First-principles data

Within HSE12, Pd5Sn (100) (C2/m) (film thickness 12.4 Å) is found to have a theoretical band gap of 0.00 eV. A 2D slab of vanadium(IV) sulfide (Cmce) (2L) was studied in r²SCAN+D3(BJ), where its magnetic moment equals 0.33 μ_B/atom.